- (110) Ba2ThSe4 surface (#55): r²SCAN+rVV10 surface energy 0.6 J/m²
- (20-3) Tb2OCl3 surface (#12): r²SCAN+rVV10 surface energy 0.3 J/m²